{"compound": "U8PtSb8Te7", "space_group": "I4mm, tetragonal", "system": "(001) slab", "method": "r²SCAN+rVV10", "surface energy [J/m2]": 0.6}
{"compound": "Au2Al2Te3Se", "space_group": "C2", "method": "HSE06 with spin-orbit coupling where it matters, averaged at 300 K, over all directions", "⟨m_h*⟩ (HSE06) [m_e]": 0.36}
{"compound": "MgHg2", "space_group": "I4/mmm", "method": "r²SCAN", "volumetric mass density [g/cm³]": 10.84, "energy above the lowest-energy combination of other phases [meV atom⁻¹]": 19, "cohesive energy per atom [eV atom⁻¹]": 1.01, "density of states at the Fermi level [per eV per atom]": 0.25}
{"compound": "SrMnGe2O6", "space_group": "C2/c", "system": "(110) surface", "method": "HSE06, as a correction to r²SCAN+U+rVV10", "ionization energy I from DFT-HSE06 [eV]": 6.19, "HSE06 electron affinity of the most stable surface [eV]": 3.27}
{"compound": "Ba12MgAu7", "space_group": "R-3, rhombohedral", "system": "(10-11) slab", "method": "r²SCAN", "surface energy [J/m2]": 0.3}
{"compound": "Ge3P4", "space_group": "P-43m", "system": "(311) surface", "method": "r²SCAN", "remark": "may be polar", "surface energy [J/m2]": 0.7}
{"compound": "cubic antiperovskite Sr3SnO", "system": "La_Sr defect", "method": "a hydrogen-like model (on r²SCAN+rVV10's band mass)", "remark": "a hydrogen-like estimate", "depth of the deepest CTL from the closest band edge (HSE06 hybrid functional) [eV]": 0.00, "ionisation energy of the La donor (E_CBM − E_D) from HSE06 [eV]": 0.00}
{"compound": "Zr2Sb", "space_group": "I4/mmm, tetragonal", "system": "(001) slab", "method": "r²SCAN", "vacuum work function [eV]": 3.3}
{"compound": "CaSc16Al47", "space_group": "I4/mmm, tetragonal", "system": "(213) slab", "method": "r²SCAN", "remark": "perhaps lowered by a distortion", "surface energy [J/m2]": 1.5}
{"compound": "silicon monoselenide", "space_group": "P21/c, monoclinic", "method": "r²SCAN", "compression modulus [GPa]": 20}
{"compound": "Sc2Ti3Si4", "space_group": "P21/c, monoclinic", "method": "r²SCAN", "compression modulus [GPa]": 129}
{"compound": "BaSr7Cu8F32", "space_group": "I422, tetragonal", "method": "r²SCAN+U", "remark": "the magnetic order is undecided", "maximum local magnetic moment [Bohr magnetons]": 0.79, "saturation magnetization [T]": 0.00, "energy of the lowest non-ferromagnetic order relative to the ferromagnetic state [meV per magnetic atom]": -1}